Simulation summary

- underdense amorphous InGaZnO₄ of density 4.75 g/cm³, O atom (neighbours In at 2.05 Å (which has 3 O), In at 2.05 Å (5 O), In at 2.08 Å (4 O); 4.12 Å from the defect) at an O vacancy holding one H (charge 0; as H on metal; the missing O was bonded to 2 In and 1 Zn; nearest metals In at 2.1 Å, Zn at 2.5 Å, In at 2.5 Å, Zn at 2.6 Å and Zn at 3.7 Å): HSE06 on r²SCAN geometries (remark: a learned potential made the glass; this form is never the stable one in HSE06) s-orbital spin population in the atom's PAW sphere 0.007 electrons, p-orbital spin population in the atom's PAW sphere 0.060 electrons
- amorphous In-Ga oxide (In:Ga = 1:1), O atom (neighbours Ga at 1.84 Å (which has 4 O), In at 2.05 Å (3 O), In at 2.19 Å (5 O); 1.9 Å from the defect) at an O vacancy with one H 3.4 Å away (charge 0; as H on metal; the missing O was bonded to 3 In and 1 Ga; the metals nearest to the vacant site are In at 1.6 Å, Ga at 2.2 Å, In at 2.3 Å, In at 3.3 Å and Ga at 3.6 Å): LAK on r²SCAN geometries (remark: a learned potential made the glass; this form is never the stable one in HSE06) s-orbital spin population in the atom's PAW sphere 0.004 electrons, p-orbital spin population in the atom's PAW sphere 0.075 electrons
- amorphous multicomponent oxide with In, Ga and Zn cations in a mole ratio of 1:4:1, Ga atom (neighbours O at 1.86, 1.86, 1.88 and 1.90 Å; nearest metal Ga at 2.90 Å; 3.8 Å from the defect) at an O vacancy (charge +1; the missing O was bonded to 2 Ga and 1 Zn; nearest metals Ga at 1.7 Å, Zn at 1.7 Å, Ga at 2.9 Å, Ga at 3.1 Å and Ga at 3.3 Å): HSE06 on r²SCAN geometries (remark: a learned potential made the glass; this form is never the stable one in HSE06) s-orbital spin population in the atom's PAW sphere 0.003 electrons, p-orbital spin population in the atom's PAW sphere 0.001 electrons, d-orbital spin population in the atom's PAW sphere 0.001 electrons